Simulation summary

AM05 gives a neutral O interstitial in Ta3WC3 [R3m] (28-atom cell) a density of states N(E) averaged over approximately EF ± 0.4 eV of 0.375 states/eV per atom.

DFT-PBEsol gives a neutral vacant vanadium site (site 3 of 3) in a sheet of Se8 V3 W1 (36-atom cell) a density of states N(E) averaged over approximately EF ± 0.4 eV of 0.545 states/eV per atom, a spin polarization around the Fermi energy of -7.69 %, a total spin moment per cell of 5.048 μ_B and a largest on-site spin moment of 0.798 μ_B.

DFT-r2SCAN gives neutral H at an interstitial site in P3 S4 Y8 [#12] (30-atom cell) a density of states N(E) averaged over approximately EF ± 0.4 eV of 0.345 states/eV per atom.

SOGGA predicts that a substitutional Cd impurity at the Ag site (site 1 of 3) in Ag3 Cs1 F6 [#1] (1 in 9) (remark: doubtful: it includes the strain energy of another functional's geometry) has an energy of substitution of -2.58 eV.

DFT (LDA) gives a neutral vacant Ti site (next to 3 C and 3 N) in C4 N3 O1 Ti8 [#166] (32-atom cell, from the pure elements) (remark: doubtful: it includes the strain energy of another functional's geometry) a defect formation energy of 6.88 eV.

DFT (LDA) gives the neutral P self-interstitial in Ba3 P1 Sb2 [#189] (36-atom cell) a theoretical highest occupied to lowest unoccupied eigenvalue gap of 0.000 eV.

DFT-HSE06 predicts that a substitutional Sn impurity at the In site in Al5 As1 In1 N5 [#156] (1 in 4) has a density of states N(E) averaged over approximately EF ± 0.4 eV of 0.060 states/eV per atom.

HSEsol predicts that a (100)-oriented ordered Zr₀.₂Ti₀.₈ surface [#87] (13.1 Å film) has an electron work function of 3.63 eV.

DFT-r2SCAN gives a substitutional Au impurity at the Pt site (next to 8 Pt and 4 Sc) in Pd2 Pt5 Sc1 [#12] (1 in 20) an a-axis lattice constant of 5.589 Å, a cell length b of 5.588 Å, a c-axis lattice parameter of 8.425 Å, an average of the 12 shortest interatomic distances from the doping site of 2.810 Å and a volumetric strain based on volume per atom of 0.489 %.

r²SCAN+D3(BJ) predicts that a (100)-oriented ordered HgSe₀.₂Te₀.₈ surface [#82] (20.3 Å film) has a theoretical smallest direct gap of 0.628 eV.

DFT-r2SCAN predicts that a substitutional S impurity at the O site (site 1 of 2) in In1 Mn2 O6 Ta1 [#146] (1 in 24) has an energy of substitution of 3.41 eV.

r²SCAN+SOC gives a substitutional Zn impurity at the Al site (next to 6 Al and 6 Ga) in ordered Ga₀.₄Al₀.₆ [#166] (1 in 21) (remark: doubtful: it includes the strain energy of another functional's geometry) an energy of substitution of 0.11 eV.

DFT-PBEsol gives a neutral vacant O site (next to 2 Sc) in Ba3 O9 Sc2 W1 [#164] (30-atom cell, from the pure elements) (remark: doubtful) a defect formation energy of 5.86 eV.

Stillinger-Weber (force field) predicts that Cd4ZnSe3STe [C2] has an energy relative to the composition-weighted average of Cd₄ZnS₄Te and Cd₄ZnSe₄Te in their Imm2 forms of 1.043 meV atom⁻¹.

MACE-MPA-0 (machine-learned potential) predicts that Cu1 Hf1 Zr2 [#123] has an elastic stiffness coefficient c44 of 61.99 GPa, a Poisson's ratio νH in the Hill approximation of 0.332, a longitudinal acoustic velocity (polycrystalline average) of 4.307 km s⁻¹, a shear sound speed (polycrystalline) of 2.160 km s⁻¹ and a ΘD (elastic) of 265.1 K.

TM gives a substitutional vanadium impurity at the Hf site (site 1 of 2) in Hf2 O9 Pb3 Ti1 [#156] (1 in 4) a theoretical largest energy gap near the Fermi level of 0.926 eV and a theoretical highest occupied to lowest unoccupied eigenvalue gap of 0.926 eV.

DFT-PBEsol predicts that a (110)-oriented Cs2 Ni3 S4 surface [#69] (5.0 Å film) (remark: doubtful: the cells may differ in a second way, such as a distortion that only some of them made, so their differences needn't come from the stated change) has an electron affinity (EA) of 2.89 eV.

N12-SX predicts that an atomically thin sheet of ordered MoS₁.₅Te₀.₅ [#10] (1 layer) (remark: doubtful) has an ionization potential of 6.36 eV.

r²SCAN+rVV10 gives a (11-20)-oriented Cr1 La2 O6 Zn1 surface [#148] (5.5 Å film) (remark: doubtful: it includes the strain energy of another functional's geometry) an E_surf of 1.12 J/m2.

DFT-r2SCAN gives ordered Ba₀.₅Ca₀.₅ZnSn [#8] a density of states N(E) averaged over approximately EF ± 0.4 eV of 0.209 states/eV per atom.

r²SCAN+SOC gives a (11-20)-oriented Ca1 Ga1 Pt1 surface [#187] (6.4 Å film) (remark: doubtful: it includes the strain energy of another functional's geometry) an E_surf of 1.17 J/m2.

DFT-PBEsol gives Zr5TaIr2 [P-4m2] an E_f of -0.44 eV atom⁻¹.

SCAN+rVV10 gives Co5 Fe1 Ga6 [#12] a density of states N(E) averaged over approximately EF ± 0.4 eV of 0.370 states/eV per atom.

HISS gives Mo substituting for Ti (3-fold site) in Hf4Ti4C5 [R3m] (25% Mo) a density of states N(E) averaged over approximately EF ± 0.4 eV of 0.214 states/eV per atom.